r2SCAN predicts that SrFe₂TeO₆ (Cmc2₁, #36) has a calculated minimum direct band gap of 2.06 eV.